DFT results

We ran r²SCAN on Hf2 Pd1 (I4/mmm, no. 139) and found that its heat of formation is -0.52 eV atom⁻¹.

We ran PET-MAD-S 1.6 (machine-learned potential) on Nb7 Ta2 (C2/m, no. 12) and found that its heat of formation is 0.00 eV atom⁻¹.

When Cd1 Hg2 Mg1 S4 (Cm, no. 8) is calculated with r²SCAN, the heat of formation is -0.73 eV atom⁻¹.

When Br1 I5 La2 (Amm2, no. 38) is calculated with r2SCAN+D3(BJ), the heat of formation is -2.13 eV atom⁻¹.

We ran GGA-PBEsol on Fe2 Mn1 Rh1 (I4/mmm, no. 139) (remark: doubtful: the run may have ended in a false, metastable or unconverged electronic or spin state) and found that its heat of formation is 0.07 eV atom⁻¹.

We ran SevenNet-0 (machine-learned potential) on Au5 F8 In1 (I-4m2, no. 119) and found that its heat of formation is -1.00 eV atom⁻¹.

When NiAg4Al5 (P4/mmm) is calculated with GGA-PBEsol, the heat of formation is -0.17 eV atom⁻¹.

We ran GGA-PBEsol on Al1 C1 Ti2 (R3m, no. 160) and found that its heat of formation is -0.75 eV atom⁻¹.

We ran TM on TaTiSi4 (Amm2) and found that its heat of formation is -0.59 eV atom⁻¹.

We ran LDA on Ca1 Mg1 O6 Ti2 (R3, no. 146) and found that its heat of formation is -3.39 eV atom⁻¹.

When Ba3P2 (P-3m1) is calculated with GGA-PBEsol, the heat of formation is -1.02 eV atom⁻¹. Measurements on Ba3P2 (phase not stated) find a formation enthalpy of -118 kcal/mol (298 K).

When Ca2 Cd1 O3 (P-3m1, no. 164) is calculated with optB88-vdW, the heat of formation is -2.77 eV atom⁻¹.

We ran r²SCAN on K1 Na1 Sb2 Zn2 (P-3m1, no. 164) and found that its heat of formation is -0.47 eV atom⁻¹.

When I4 Mn1 Rb2 (I4/mmm, no. 139) is calculated with r²SCAN, the heat of formation is -1.47 eV atom⁻¹.

When CaMgCu (I4mm) is calculated with GGA-PBEsol, the heat of formation is -0.03 eV atom⁻¹.

We ran optB88-vdW on Ca2Cu3Ga (Cm) (remark: doubtful: it includes the strain energy of another functional's geometry) and found that its heat of formation is -0.31 eV atom⁻¹.